{"formula": "ZrSnPtS6", "sg": "P-31c", "xc": "optB88-vdW", "remark": "doubtful: it includes the strain energy of another functional's geometry", "E_f [eV per atom]": -1.00}
{"formula": "ZrTa2SiC4", "sg": "P3m1", "xc": "LAK", "E_f [eV per atom]": -0.10}
{"formula": "CsY2TlSe4", "sg": "P-6m2", "xc": "HSE06", "E_f [eV per atom]": -1.77}
{"formula": "Pd3Au2AgIn2", "sg": "R3m", "xc": "optPBE-vdW", "remark": "doubtful: it includes the strain energy of another functional's geometry", "E_f [eV per atom]": -0.28}
{"formula": "In2GaTeSe2", "sg": "Cm", "xc": "r2SCAN+D3(BJ)", "E_f [eV per atom]": -0.57}
{"formula": "LiF5", "sg": "I4_1/amd", "xc": "PBEsol", "E_f [eV per atom]": -0.82}
{"formula": "Y2Pt2In", "sg": "P4/mbm", "xc": "PBEsol", "E_f [eV per atom]": -1.08}
{"formula": "Rh4CoSi2", "sg": "R-3m", "xc": "AM05", "remark": "doubtful: it includes the strain energy of another functional's geometry", "E_f [eV per atom]": -0.57}
{"formula": "Co5Pt2Ni", "sg": "R3m", "xc": "PET-OMat-S (machine-learned potential)", "E_f [eV per atom]": 0.02}
{"formula": "AgNbWO6", "sg": "P-42_1m", "xc": "MS2", "remark": "doubtful: it includes the strain energy of another functional's geometry", "E_f [eV per atom]": -1.95}
{"formula": "CoPd7", "sg": "Fm-3m", "xc": "HSE06", "E_f [eV per atom]": -0.21}
{"formula": "Zr3Sb4", "sg": "I4/mmm", "xc": "PBEsol", "E_f [eV per atom]": -0.64}
{"formula": "wurtz-stannite AgCd2GaS4", "xc": "r2SCAN", "E_f [eV per atom]": -0.72}
{"formula": "Zn2AlNS2", "sg": "Cmc21", "xc": "HSE06", "E_f [eV per atom]": -0.96}
{"formula": "Pt3S2Se2Te2", "sg": "P3m1", "xc": "HSE06+D3(BJ)", "remark": "doubtful: it includes the strain energy of another functional's geometry", "E_f [eV per atom]": -0.42}
{"formula": "ScHSSe", "sg": "Cmc21", "xc": "r2SCAN+rVV10", "E_f [eV per atom]": -1.34}
{"formula": "Ta4IrZn3", "sg": "Pmmm", "xc": "r2SCAN", "E_f [eV per atom]": -0.18}
{"formula": "Co10CuNi", "sg": "Cm", "xc": "MS-B86bl", "remark": "doubtful: it includes the strain energy of another functional's geometry", "E_f [eV per atom]": 0.03}
{"formula": "Hf2VS4Se2", "sg": "Cm", "xc": "r2SCAN+D3(BJ)", "remark": "doubtful: it includes the strain energy of another functional's geometry", "E_f [eV per atom]": -1.46}
{"formula": "ordered Hf1.5Zr0.5C", "sg": "R-3m", "xc": "r2SCAN", "E_f [eV per atom]": -0.79}
{"formula": "ordered Mg0.5Zn0.5S0.5Se0.5", "sg": "R3m", "xc": "r2SCAN", "remark": "doubtful: it includes the strain energy of another functional's geometry", "E_f [eV per atom]": -1.24}
{"formula": "FrKNaBi", "sg": "P-3m1", "xc": "PBEsol", "E_f [eV per atom]": -0.37}
{"formula": "RuRh4Ni", "sg": "Amm2", "xc": "SevenNet-l3i5 (machine-learned potential)", "E_f [eV per atom]": 0.05}
{"formula": "K2AcBiS4", "sg": "P2/m", "xc": "PBEsol", "E_f [eV per atom]": -1.36}
{"formula": "Co2MnAl4", "sg": "I4mm", "xc": "HSE06", "remark": "not the ground state; doubtful", "E_f [eV per atom]": 0.22}
{"formula": "As9Se4S2", "sg": "P-1", "xc": "r2SCAN", "E_f [eV per atom]": -0.02}
{"formula": "Ba5SrLa2Sn8", "sg": "I4/mmm", "xc": "PET-MAD-S 1.6 (machine-learned potential)", "E_f [eV per atom]": -0.75}
{"formula": "Nb3MoC2N2", "sg": "P3m1", "xc": "r2SCAN", "E_f [eV per atom]": -0.82}
{"formula": "Ti5CrMn6", "sg": "Immm", "xc": "r2SCAN", "E_f [eV per atom]": -0.01}
{"formula": "HgCu5", "sg": "P-62m", "xc": "MS2", "remark": "doubtful: it includes the strain energy of another functional's geometry", "E_f [eV per atom]": 0.07}
{"formula": "CrFe2Ni9", "sg": "P4/mmm", "xc": "LDA", "E_f [eV per atom]": -0.04}
{"formula": "Sn6Ge7Si3", "sg": "Pm", "xc": "TPSS", "remark": "doubtful: it includes the strain energy of another functional's geometry", "E_f [eV per atom]": 0.11}